First-principles data

Rb2AgVS4(001) surface (#70), Rb-terminated, with 2 S beneath / r²SCAN+rVV10 / calculated surface band gap: 1.57 eV
Ba2LaInSe4 (P2/m), (10-1) surface, ending in half a plane of BaIn over Se / r²SCAN+rVV10 / calculated surface band gap: 0.22 eV